LAK on r2SCAN geometries gives an O atom (bonded to 4 Zn; 3.66 Å from the defect) at an O vacancy with one H 2.3 Å away (charge -1; as H on metal; the missing O was bonded to 1 Ga and 3 Zn; the metals nearest to the vacant site are Zn at 1.3 Å, Ga at 1.5 Å, Zn at 2.0 Å, Zn at 2.4 Å and Zn at 3.5 Å) in non-crystalline Ga-Zn oxide of metal composition Ga:Zn = 1:5 (remark: such values missed their lab check; a learned potential made the glass; metals trap two of the electrons, and in HSE06 such forms are almost never as stable as charge +1) a nuclear quadrupole coupling constant C_Q of ¹⁷O of 2.40 MHz.
ωB97X-D3(BJ) gives the transition state of the gas-phase reaction Mo(N(CH3)2)4 + cyclo[NHSiH2NHSiH2] → Mo(NHSiH2NHSiH2N(CH3)2)(N(CH3)2)3 (singlet path, step 1 of 2; second reactant: a molecular model of a silazane ring of two Si; surface modeled: silicon nitride) an absolute frequency of the imaginary mode of 36 cm-1 and a Hirshfeld fragment charge (first reactant) of 0.27 e.
RPBE + harmonic transition-state theory on rescaled r2SCAN geometries and vibrations predicts that migration of the chlorine interstitial in ditungsten carbide (W2C) (P-31m, no. 162) (in the fastest direction, within the (001) plane, under 1 bar each of HCl and H2, as if the solution stayed dilute and no compound formed) (remark: not checked against measurements; reaching this path from the most stable site may cost more) has a base-10 logarithm of the permeability in atoms per meter per second at 100 °C of -87.8, a base-10 logarithm of the permeability in atoms per meter per second at 400 °C of -41.3 and a base-10 logarithm of the permeability in atoms per meter per second at 800 °C of -19.7.
DFT-HSE06 predicts that N on O's site with added H near the interface of amorphous Al2O3 on amorphous In3GaZn2O8 (0.1 Å into the amorphous In3GaZn2O8 from interface 1) (remark: one site in one model; the passivant doesn't stay bonded at the defect; its depth differs with its charge) has a M_tot (spin) for charge state +5 of 1 μB and a Hirshfeld spin moment of the N atom carrying the most spin, charge state +5 of 0.52 μB.